Calculated properties

1. [Ba(HO2)(OH)(H2O)6] dissolved in water, distorted square antiprismatic, singlet, ligand bound by 1 OH, protonated at coordinated O; ligand, in any protonation state: peroxide: ωB97M-V/SMD//B3LYP-D4 with no outer waters Ba partial atomic charge (IAO) 1.84 e, intrinsic atomic orbital (IAO) charge of the HO2 ligand -0.72 e, average intrinsic atomic orbital (IAO) charge per coordinated water molecule -0.05 e, partial charge on the hydroxide ligand from intrinsic atomic orbital analysis -0.83 e, IAO partial charge of the most positively charged hydrogen atom 0.425 e
2. perovskite (SrZrO3)_8 containing 1 substitutional Mg at Sr positions, stress-free, space group Pm: r2SCAN+rVV10 (remark: not checked against measurements) ⟨Sr–X⟩ bond length 2.647 angstrom, shortest bond distance involving strontium 2.463 angstrom, effective coordination number of Sr 7.6, largest Sr displacement magnitude u_max from ideal positions 0.26 angstrom, ⟨Mg–X⟩ bond length 2.050 angstrom, shortest bond distance involving magnesium 2.034 angstrom
3. hexagonal lanthanum(III) oxide, carbon dopant on an oxygen site (C(O)), net spin 0 μB at charge +4 and 1 μB at charge +3, in a metastable form at charge +3: r2SCAN meta-GGA (remark: it has rearranged away from the named sites; one charge is never the lowest (negative U); the host also self-traps holes; such energies were too low in their lab check) vertical emission energy for radiative capture of a hole by the defect in charge state +3 1.28 eV, E_abs for hole photoemission to the valence band from q = +4 (vertical) 3.79 eV
4. hafnium zirconate (Pc), silver dopant on a hafnium site (Ag(Hf)), polar orthorhombic phase, Hf and Zr in alternate (001) planes, charge -2, spin 1/2, about C1 symmetry, nucleus: O with 1 Hf at 2.12 Å, 2 Zr at 2.14 to 2.21 Å and 1 Ag at 2.28 Å, 2.28 Å from the atom with the most spin: DD-PBE0 on HSE06 geometries ¹⁷O hyperfine coupling (A_xx + A_yy + A_zz)/3 -37.6 MHz, uniaxial hyperfine constant b of the oxygen-17 nucleus (A∥ = a + 2b) -16.1 MHz, quadrupolar coupling constant χ of oxygen-17 -0.90 MHz, spin-up minus spin-down electron count in the atom's Voronoi cell 0.094 electrons
5. Ni3Si (Pm-3m), interstitial Ta: r2SCAN meta-GGA (remark: not checked against measurements; a lower, disordered structure isn't counted; it pushes an atom of Ni off its site) solution energy of Ta relative to bulk Ta 4.11 eV
6. W-substituted α-Ga2O3 (R-3c) ([W] = 1.3×10²¹ cm⁻³, 3.12% of Ga sites), periodic array of neutral dopants, at the undoped r2SCAN lattice, site symmetry 3, no spin-orbit coupling: LAK on r2SCAN geometries (remark: not checked against measurements) computed mean energy of the majority-spin W d level in the gap relative to the VBM 3.61 eV, computed bottom of the majority-spin tungsten d band inside the band gap above the valence-band edge 3.56 eV, computed top of the majority-spin W d impurity band in the band gap, measured from the valence band maximum 3.70 eV, occupancy of the majority-spin W d-like gap state 100 %, fraction on W of the majority-spin W d level in the gap 78 %
7. boron nitride (F-43m), interstitial potassium atom (K(i)), in the lowest form on its migration path: r2SCAN meta-GGA (remark: a rival form or path lies close; not checked against measurements) lowest eigenvalue of the elastic dipole tensor in charge state +1, with the Fermi level at the VBM (positive for lattice expansion) 20.2 eV, second-largest principal value of the elastic dipole tensor P_ij at q = +1 with the Fermi level at the valence band edge (positive sign for expansion) 20.2 eV, largest elastic dipole eigenvalue at charge +1, Fermi energy at the valence-band maximum (positive if the lattice expands) 101.8 eV
8. borosilicate glass with an atomic ratio B:Si = 4:15 (modeled as Si30B8O72), one He atom, at one cell's lowest site, centred 3.18 Å from the nearest atom of the undisturbed glass, closest contact He to O 3.19 Å: r2SCAN on r2SCAN+rVV10 geometries (remark: not checked against measurements; the glass is a bond-switching model) insertion energy (from the gas phase, negative when bound) -0.01 eV
9. 2H-MoTe2 (space group P63/mmc) with Br replacing 2.08% of the Te atoms (5.4×10²⁰ cm⁻³), bulk layered crystal, periodic array of neutral dopants, at the undoped r2SCAN+rVV10 lattice, site symmetry m, no spin-orbit coupling: LAK on r2SCAN+rVV10 geometries (remark: not checked against measurements; another form is close in energy, and other methods may prefer it; other states lie between the host-like edges) computed doping-induced band gap change between the host-like band edges 0.010 eV
10. indium zinc oxide (amorphous, 1 In per 5 Zn), O atom (neighbours Zn at 1.89 Å (which has 3 O), Zn at 1.94 Å (4 O), Zn at 1.98 Å (4 O), Zn at 2.00 Å (4 O); 3.04 Å from the defect) at an O vacancy (charge +2; the missing O was bonded to 1 In and 3 Zn; nearest metals Zn at 2.4 Å, Zn at 2.5 Å, Zn at 2.7 Å, Zn at 3.1 Å and In at 3.1 Å): r2SCAN meta-GGA (remark: such values missed their lab check; a learned potential made the glass; includes a lasting rearrangement of the glass) oxygen-17 quadrupolar coupling C_Q 3.02 MHz, EFG tensor asymmetry 0.70
11. shorted Hf0.5Zr0.5O2-based FeCAP (Pca21 phase, (001) orientation) with CoSi2(001) electrodes terminated by silicon, 8 cation planes thick, ordered alloy, fluorite-type CoSi2 strained to fit the film, abrupt single-domain model, polarization counted from cubic fluorite, with 1/2 F added for each outermost cation at its top interface, polarized away from the top interface: TASK on r2SCAN+rVV10 geometries (remark: not checked against measurements; the electrode is strained by up to 5.1%; an electrode reconstructed) top-contact Schottky barrier for electrons minus that of the stoichiometric contact 0.06 eV
12. Mo (Im-3m), F-H pair (F off-centre on a vacant Mo site and interstitial H), 108-site supercell: RPBE on rescaled r2SCAN geometries (remark: not checked against measurements; may include binding to the vacancy beside F; the interaction reaches far, so further shells and periodic images may matter) E_b of the most stable configuration found (E_b > 0 for attraction) 0.904 eV
13. additional ruthenium atom in the amorphous WO3 matrix, mean over cells' lowest sites: r2SCAN+rVV10 on r2SCAN geometries (remark: not checked against measurements; a learned potential made the glass; charge or spin leaves the guest in some cells) transition level ε(2+/1+) measured from the VBM 2.41 eV
14. gallium zinc oxide (amorphous, 1 Ga per 5 Zn), O atom (bonded to 1 Ga and 3 Zn; 3.01 Å from the defect) at interstitial H (charge -1; as H on metal; nearest metals Zn at 1.6 Å, Zn at 1.7 Å, Zn at 2.7 Å, Zn at 2.9 Å and Zn at 3.0 Å): r2SCAN meta-GGA (remark: not checked against measurements; a learned potential made the glass; usually not the lowest form at this charge; includes a lasting rearrangement of the glass; without the cell's charged background, about 0.2 eV higher per unit of positive charge; with the core hole its sign may differ) initial-state O 1s binding energy relative to the average for oxygen in the defect-free film 0.59 eV, initial-state contribution to the O 1s binding energy shift, referenced to the same atom with no defect present 0.25 eV
15. amorphous oxide with a metal composition of In:Ga:Zn = 4:2:3, O atom (neighbours Ga at 1.88 Å (which has 4 O), Ga at 1.97 Å (2 O), In at 2.12 Å (5 O), Zn at 2.31 Å (4 O); 2.64 Å from the defect) at an O vacancy holding one H (charge 0; as H on metal; the missing O was bonded to 1 In, 1 Ga and 1 Zn; nearest metals Ga at 2.1 Å, Zn at 2.2 Å, In at 2.5 Å, Zn at 3.0 Å and Zn at 3.5 Å): LAK on r2SCAN geometries (remark: not checked against measurements; a learned potential made the glass; it may ionize in a larger cell; this form is never the stable one in HSE06) Fermi contact coupling A_iso of ¹⁷O -39.3 MHz, ¹⁷O hyperfine principal value (smallest in magnitude) -29.9 MHz, ¹⁷O hyperfine principal value (intermediate in magnitude) -30.2 MHz, ¹⁷O hyperfine tensor eigenvalue of greatest magnitude -57.8 MHz
16. stibnite antimony(III) sulfide, interstitial oxygen atom (O(i)), in the growth that favours it most, with chemical potentials relative to the elements of -1.96 eV for O: r2SCAN+rVV10 with HSE06 band edges (remark: a lower state may be missing; not checked against measurements) charge-state +4 formation energy (E_F at the VB maximum) -0.81 eV, charge-state +3 formation energy (E_F at the VB maximum) 0.00 eV, charge-state +2 formation energy (E_F at the VB maximum) 0.33 eV, charge-state +1 formation energy (E_F at the VB maximum) 1.28 eV, charge-state 0 formation energy (E_F at the VB maximum) 1.29 eV, charge-state -1 formation energy (E_F at the VB maximum) 2.59 eV
17. dmap release from adsorbed Al(dmap)(CH3)2, Al(dmap)(CH3)2* → Al(CH3)2* + dmap*, on Al-terminated Ni2Al3(10-11), dmap: 1-dimethylamino-2-propoxide: rev-vdW-DF2 (remark: this method missed its lab check; the barrier may be too low, as DFT didn't follow the whole path; DFT didn't follow the whole path) transition-state energy relative to the adsorbed reactant 0.47 eV, TS energy vs. gas-phase reactant -1.11 eV
18. V_O near the interface of orthorhombic HfO2 with its (100) face on amorphous SiO2, 0.3 Å into the orthorhombic HfO2 from interface 2, at a site bonded to 2 Hf + 1 Si: HISS (remark: one site in one model; the defect moves or rebonds away from this site; not converged with the cell's size; the same calculation in HSE06 missed its lab check) ε(+2/0) − E_VBM (orthorhombic HfO2) 4.51 eV
19. amorphous oxide with a metal composition of In:Ga:Zn = 3:2:1, Ga atom (bonded to 4 O; 3.26 Å from the defect) at an O vacancy holding two H (charge 0; as two H on metals; the missing O was bonded to 2 In, 1 Ga and 1 Zn; nearest metals Zn at 1.7 Å, Ga at 2.0 Å, In at 2.8 Å, In at 2.8 Å and In at 3.2 Å): LAK on r2SCAN geometries (remark: such values missed their lab check; a learned potential made the glass; includes a lasting rearrangement of the glass) ⁷¹Ga quadrupole coupling C_Q (eQV_zz/h) -19.3 MHz
20. theta-aluminium oxide, interstitial hydrogen atom (H(i)), net spin 1 μB at charge 0 and 0 μB at charge -1: DD-r2SCAN (remark: one charge is never the lowest (negative U); such values missed their lab check) PL FWHM (0 K, hole capture, initial charge -1) 0.94 eV
21. O3 bound to hydroxylated monoclinic ZrO2(001), areal density of bridging OH 7.5/nm², coverage 0.93 per nm², intact: r2SCAN+rVV10 energy cost of deforming the surface to its adsorbed geometry 0.09 eV, adsorbate contribution to the deformation energy 0.03 eV, adsorbate-surface interaction energy E_int at the adsorbed geometry -0.76 eV, ΔE_c,nl on adsorption (nonlocal dispersion term) -0.19 eV, zero-point energy change upon adsorption (ΔZPE) 0.04 eV, highest harmonic vibrational frequency of the adsorbate 1224 cm^-1
22. monolayer MoS2, with one top S in 16 missing, etch step PF3(g) → F (on 2 Mo) + PF2 (near the surface, with no covalent bond to it) (PF3 breaking its P-F bond), 1.40 nm² cell: transition-state theory on HSE06-D3(BJ)//r2SCAN+rVV10 (remark: not checked against measurements) log10 of the reaction rate per free site in s⁻¹ from the gas phase at 1 Torr and 25 °C -21.2, log10 of the reaction rate per free site in s⁻¹ from the gas phase at 1 Torr and 250 °C -11.1, log10 of the reaction rate per free site in s⁻¹ from the gas phase at 1 Torr and 600 °C -5.4, log10 of the rate constant in s⁻¹ for reaction from the adsorbed state at 25 °C -15.8, log10 of the rate constant in s⁻¹ for reaction from the adsorbed state at 250 °C -3.8, log10 of the rate constant in s⁻¹ for reaction from the adsorbed state at 600 °C 2.7
23. hydroxylated rutile SnO2(110), with 4.7 terminal OH and 4.7 bridging OH per nm², reaction O-H* + SnCl2 → O-SnCl* + HCl (first ligand exchange), 1.29 nm² cell: rev-vdW-DF2//r2SCAN+rVV10 (remark: r2SCAN+rVV10 missed its lab check on barriers; a lower path may exist; sensitive to the slab's thickness) transition-state energy relative to the separated reactants -0.28 eV, backward barrier from the adsorbed products 0.16 eV
24. zirconium disilicide (Cmcm), C49 structure, axes c < a < b, in tension along [010], other stresses relaxed: r2SCAN meta-GGA volumetric strain at a tensile strain of 15% 8.7 %, volumetric strain at a tensile strain of 17.5% 9.9 %, volumetric strain at a tensile strain of 20% 10.9 %, volumetric strain at a tensile strain of 22.5% 11.6 %
25. diamond-cubic Ge (Fd-3m), interstitial Cu, charge +1: r2SCAN + T-matrix (remark: not checked against measurements; rough, as an atom is too loosely held to be harmonic) lowest resonant phonon-scattering frequency, sharp or broad, from the scattering phase shifts 1.0 THz
26. Ta(CH3OH)(CH3O)3(NH2) adsorbed on N-terminated ε-TaN(10-11): rev-vdW-DF2 net Bader charge of the adsorbate -0.21 e, ΔΦ upon adsorption (1 adsorbate per 1.96 nm²) -0.84 eV, highest harmonic wavenumber of the adsorbate 3450 cm^-1
27. c-indium sesquioxide, molybdenum dopant on an indium site adjacent to an indium-site vacancy (Mo(In)–V(In)), on the In site with 6 O neighbours at a mean 2.19 Å and the In site with 6 O neighbours at a mean 2.19 Å, net spin 1 μB at charge +3 and 0 μB at charge +2: r2SCAN meta-GGA (remark: one charge is never the lowest (negative U); a lower electronic state was found; from an extrapolated curve; such values missed their lab check) ΔE_rel at q = +3, initial geometry q = +2 1.08 eV, S_HR in charge state +3, from the geometry of charge state +2 33
28. indium zinc oxide (amorphous, 1 In per 3 Zn), O atom (bonded to 1 In and 2 Zn at 1.93 to 2.09 Å), defect-free, quenched sample 7: r2SCAN with semicore states (remark: such values missed their lab check; a learned potential made the glass) oxygen-17 quadrupolar coupling C_Q -3.38 MHz
29. amorphous oxide with a metal composition of In:Ga:Zn = 1:2:1, In atom (bonded to 6 O; 3.99 Å from the defect) at an O vacancy holding two H (charge +2; as one H on metal and a hydroxyl; the missing O was bonded to 2 In, 1 Ga and 1 Zn; nearest metals Zn at 2.0 Å, In at 2.2 Å, In at 2.3 Å, Ga at 2.5 Å and In at 3.4 Å): LAK on r2SCAN geometries (remark: such values missed their lab check, which had only other elements; a learned potential made the glass) ¹¹⁵In C_Q -260 MHz
30. 4H-carborundum, niobium dopant on a silicon site (Nb(Si)), 4H polytype, charge -1, spin 1, on the quasi-cubic site of Si, about C3v symmetry, nucleus: Nb with 5 C at 2.08 to 2.78 Å, part of the defect and with the most spin: HSE06 hybrid DFT (remark: transition-metal guests' couplings missed their lab check; much of the isotropic part may be the PAW potential's error; the PAW potential put a test molecule's isotropic part far off; the orbital term is left out, and may be large) ⁹³Nb principal hyperfine coupling constant of smallest magnitude -90.9 MHz, ⁹³Nb principal hyperfine coupling constant of intermediate magnitude -158 MHz, ⁹³Nb principal hyperfine coupling constant of largest magnitude -158 MHz, core contribution to the ⁹³Nb Fermi contact term -31.2 MHz
31. water-phase oxidation of Ge-H in the SiGe model cluster GeH2(SiH3)-H by H2O2 with the F⁻ anion, 3 further explicit waters, etchant at 1 mol/L, its parts already together, one-step oxidation: PBE0-D3(BJ)/SMD//B3LYP-D4 (remark: this method missed its lab check; the change with temperature is unreliable; B3LYP-D4 and ωB97M-V disagree, so the saddle may be misplaced; ωB97M-V's barriers for Ge and SiGe are far above those from measured etch rates) lg(k/s⁻¹) per bond from Eyring theory at 80 °C and c(preassociated etchant) = 1 mol/L -7.8
32. N vacancy near the interface of Si3N4 on polar GaN surfaces, 1.8 Å into the amorphous Si3N4 from interface 2, the N face, (000-1), of GaN against Si3N4, at a site bonded to 3 Si: TASK (remark: one site in one model; a metastable level in HSE06; the same calculation in HSE06 missed its lab check) E_t − E_v (+1/0), GaN 2.83 eV, E_t − E_v (0/-1), GaN 1.40 eV